When Cd$_2$InSbS$_4$Br$_2$ in Cm is calculated with PBEsol, the conduction-band effective mass is 0.34 m_e.